{"compound": "tantalum molybdenum sulfide TaMoS4", "system": "two-dimensional crystal", "method": "r²SCAN", "density of states N(E) averaged over approximately E_F ± 0.2 eV [states/eV per atom]": 0.400}
{"compound": "Hg3Te2S", "space_group": "I4/mmm", "system": "at 3 GPa", "method": "r²SCAN", "density of states N(E) averaged over approximately E_F ± 0.2 eV [states/eV per atom]": 0.454}
{"compound": "TiMoS4", "space_group": "P-6m2", "method": "PBE+D3(BJ)", "remark": "doubtful", "density of states N(E) averaged over approximately E_F ± 0.2 eV [states/eV per atom]": 0.199}
{"compound": "ordered Ta0.25Nb0.75As0.25P0.75", "space_group": "Cm", "system": "+1% biaxial strain in the (001) plane", "method": "PBEsol", "remark": "doubtful", "density of states N(E) averaged over approximately E_F ± 0.2 eV [states/eV per atom]": 0.147}
{"compound": "barium chromium nickel oxide Ba2CrNiO6", "space_group": "P4/mmm", "method": "PBEsol", "density of states N(E) averaged over approximately E_F ± 0.2 eV [states/eV per atom]": 0.626, "spin polarization P close to the Fermi level [%]": -18.65, "maximum atom-resolved spin moment [Bohr magnetons]": 0.829}
{"compound": "TiMo", "space_group": "Cmmm", "method": "r²SCAN", "density of states N(E) averaged over approximately E_F ± 0.2 eV [states/eV per atom]": 1.111, "average electron speed at the Fermi level [10⁵ m/s]": 4.667, "isotropic shear modulus μ (Hill approximation) [GPa]": 37.86, "VRH Young's modulus [GPa]": 106.3}
{"compound": "epsilon-TaN", "space_group": "P-62m", "system": "-1.6% uniaxial strain along [0001]", "method": "PBE", "density of states N(E) averaged over approximately E_F ± 0.2 eV [states/eV per atom]": 0.092}
{"compound": "Sr2N", "space_group": "R-3m", "system": "on the lattice of Ca2N", "method": "r2SCAN+D3(BJ)", "density of states N(E) averaged over approximately E_F ± 0.2 eV [states/eV per atom]": 0.353, "average electron speed at the Fermi level [10⁵ m/s]": 4.224}